Calculated properties

Au5AsS4 (P-1)
functional: PET-OMat-S (machine-learned potential)
remark: doubtful: it relaxed to a cell whose proportions differ from the given one's by over 8%; without LO-TO splitting
ω_max(Γ): 342 cm^-1

Ta3GaC2 (P63/mmc)
functional: PET-OMAD-S (machine-learned potential)
remark: without LO-TO splitting
ω_max(Γ): 654 cm^-1

IrPd8 (I4/mmm)
functional: DFT (PBEsol)
remark: without LO-TO splitting
ω_max(Γ): 209 cm^-1

Pd3CoPtNi7 (Pmm2)
functional: PET-OMat-S (machine-learned potential)
remark: without LO-TO splitting
ω_max(Γ): 252 cm^-1

Ba2AuN (R3m)
functional: MACE-MPA-0 (machine-learned potential)
remark: without LO-TO splitting
ω_max(Γ): 286 cm^-1

Zn2Ta3O8 (C2/m)
functional: MACE-MPA-0 (machine-learned potential)
remark: without LO-TO splitting
ω_max(Γ): 617 cm^-1

Ba2Co3Sb2O2 (I4/mmm)
functional: PET-OMat-S (machine-learned potential)
remark: doubtful: it relaxed to a cell whose proportions differ from the given one's by over 8%; without LO-TO splitting
ω_max(Γ): 507 cm^-1

NbMn2O6 (C2/m)
functional: rVV10
remark: without LO-TO splitting
ω_max(Γ): 611 cm^-1